Simulation summary

Q: What does r2SCAN give for the point defect Hf(Pd) (q = 0) in Pd₂HfSr in P4/mmm, tetragonal (32-atom host supercell, chemical potentials taken from the elemental phases)?
A: The energy of formation is 3.52 eV.

Q: What does r2SCAN give for the point defect Cl(O) (site 3 of 4) in Nb₂Cu₃O₈ in P-1, triclinic (doped with 6.25% chlorine) (remark: not the ground state)?
A: The lattice constant a is 5.315 Å, the lattice parameter b is 5.564 Å, the c-axis length is 6.124 Å, the average bond length at the dopant site (3 nearest neighbors) is 2.343 Å and the ΔV/V (per-atom volumes) is 4.976 %.

Q: What does r2SCAN+SOC give for an InCuAgHf(110) slab in F-43m, cubic (11.5 Å thin film)?
A: The work function φ is 4.54 eV.

Task: estimate the rev-vdW-DF2 result for AlInS₂ in Pnma, orthorhombic.
Answer: conduction-band effective mass 0.28 mₑ

Task: estimate the AM05 result for the point defect Ru(Ir) in AlCoIrTi in F-43m, cubic (site fraction 1/8) (remark: doubtful: it includes the strain energy of another functional's geometry).
Answer: substitution energy 0.36 eV

Q: What does PBEsol give for TiIrPdCu in F-43m?
A: The lattice constant a is 6.034 Å.

Q: What does HSE06 give for the (11-20) surface of Ag4Cu3Al in R3m (7.0 Å film)?
A: The work function φ is 4.11 eV.

Task: estimate the SevenNet-0 (machine-learned potential) result for Sc2ZrAl5 in I4/mmm.
Answer: atomic volume 18.5 Å³/atom

Q: What does r2SCAN give for the (11-20) surface of CoAg2Cu in R3m (4.1 Å film)?
A: The work function φ is 4.28 eV.

Task: estimate the HISS result for a Fr₄OCl₂(100) slab in I4/mmm, tetragonal (14.5 Å thin film) (remark: doubtful: it includes the strain energy of another functional's geometry).
Answer: surface energy γ 0.08 J m-2

Q: What does LAK give for Si2AsNO in P21?
A: The hole effective mass mh* harmonically averaged over directions is 1.312 mₑ and the median ħω of optical transitions is 6.474 eV.

Q: What does MACE-MPA-0 (machine-learned potential) give for the point defect Hg(Al) (q = 0) in AlHg₂KS₄ in I222, orthorhombic (32-atom host supercell, chemical potentials taken from the elemental phases)?
A: The energy of formation is 3.42 eV.

Q: What does r2SCAN give for Al substituting for Mn in Ba2MnS3 in Pnma (25% Al) (remark: not the ground state)?
A: The lattice constant a is 8.839 Å, the lattice parameter b is 4.330 Å, the c-axis length is 17.12 Å, the average bond length at the dopant site (4 nearest neighbors) is 2.343 Å and the ΔV/V (per-atom volumes) is -0.538 %.

Q: What does r2SCAN give for Ga substituting for In in AgInSe2 in R-3m (1 in 7)?
A: The lattice constant a is 3.940 Å, the c-axis length is 19.87 Å, the average bond length at the dopant site (6 nearest neighbors) is 2.658 Å and the ΔV/V (per-atom volumes) is -1.382 %.

Task: estimate the r2SCAN result for the point defect S(Se) (next to 1 Pb and 5 Sn) in Sn₃PbSe₄ in Cmmm, orthorhombic (site fraction 1/16) (remark: doubtful: the cells may differ in a second way, such as a distortion that only some of them made, so their differences needn't come from the stated change).
Answer: lattice constant a 8.561 Å, lattice parameter b 12.18 Å, c-axis length 4.278 Å, average bond length at the dopant site (6 nearest neighbors) 2.973 Å and ΔV/V (per-atom volumes) 0.146 %

Q: What does r2SCAN give for Sc₂NO in R-3m, rhombohedral?
A: The lattice constant a is 3.156 Å and the c-axis length is 15.54 Å.